gaseous iPr, name: isopropyl radical by ωB97M-V without VV10//ωB97X-D3(BJ) (remark: not checked against measurements) => α_iso (static, electronic) 6.10 Å3
gaseous Hf(OMe)4(NHMe2), name: (dimethylamine)tetramethoxohafnium by ωB97M-V without VV10//ωB97X-D3(BJ) (remark: not checked against measurements) => α_iso (static, electronic) 21.6 Å3
gaseous SbFCl, name: chlorofluoroantimony by ωB97M-V without VV10//ωB97X-D3(BJ) (remark: not checked against measurements) => α_iso (static, electronic) 8.07 Å3
gaseous RuI(CO)2, name: dicarbonyliodoruthenium by ωB97M-V without VV10//ωB97X-D3(BJ) (remark: not checked against measurements) => α_iso (static, electronic) 15.8 Å3
gaseous Se(vinyl)Cl, name: chloro(vinyl)selenium by ωB97M-V without VV10//ωB97X-D3(BJ) (remark: not checked against measurements) => α_iso (static, electronic) 10.2 Å3
gaseous Te(SiMe3)Cl, name: chloro(trimethylsilyl)tellurium by ωB97M-V without VV10//ωB97X-D3(BJ) (remark: not checked against measurements) => α_iso (static, electronic) 17.8 Å3
gaseous SnH3(NHtBu), name: (tert-butylamido)trihydridotin by ωB97M-V without VV10//ωB97X-D3(BJ) (remark: not checked against measurements) => α_iso (static, electronic) 14.9 Å3
gaseous B(OMe)2, name: dimethoxoboron by ωB97M-V without VV10//ωB97X-D3(BJ) (remark: not checked against measurements) => α_iso (static, electronic) 8.12 Å3
gaseous Zn(OH)(acac), name: (acetylacetonato)(hydroxo)zinc by ωB97M-V without VV10//ωB97X-D3(BJ) (remark: not checked against measurements) => α_iso (static, electronic) 14.5 Å3
gaseous InMe2(tBu), name: (tert-butyl)dimethylindium by ωB97M-V without VV10//ωB97X-D3(BJ) (remark: not checked against measurements) => α_iso (static, electronic) 17.3 Å3
gaseous Mg(allyl)2, name: bis(allyl)magnesium by ωB97M-V without VV10//ωB97X-D3(BJ) (remark: not checked against measurements) => α_iso (static, electronic) 15.5 Å3
gaseous WMe4, name: tetramethyltungsten by ωB97M-V without VV10//ωB97X-D3(BJ) (remark: not checked against measurements) => α_iso (static, electronic) 15.1 Å3
gaseous BMe(NH3), name: ammine(methyl)boron by ωB97M-V without VV10//ωB97X-D3(BJ) (remark: not checked against measurements) => α_iso (static, electronic) 10.2 Å3
gaseous HfCl3(NH3), name: amminetrichlorohafnium by ωB97M-V without VV10//ωB97X-D3(BJ) (remark: not checked against measurements) => α_iso (static, electronic) 14.9 Å3
gaseous SeH(NHMe), name: hydrido(methylamido)selenium by ωB97M-V without VV10//ωB97X-D3(BJ) (remark: not checked against measurements) => α_iso (static, electronic) 7.78 Å3
gaseous GaClI2, name: chlorodiiodogallium by ωB97M-V without VV10//ωB97X-D3(BJ) (remark: not checked against measurements) => α_iso (static, electronic) 16.8 Å3